DFT results

[HSE06 (partly with r2SCAN force constants) + T-matrix and Boltzmann transport] rhombohedral GaInZnO4 (No. 160), Ga-site Si, ordered cell, q = +1, no phonon-electron scattering, isotropic average (remark: the same calculation in r2SCAN missed its lab check on dopants that give free carriers; the defect's scattering is probably a little low; the real, disordered material conducts heat much less well): defect density threshold for 10% suppression of κph at T = 300 K = 2.1e+20 per cm³
[HSE06] alpha-quartz SiO2, Si-site Fe (remark: this method missed its lab check): highest thermodynamically stable charge state = 1 e, lower limit of the stable charge states = -2 e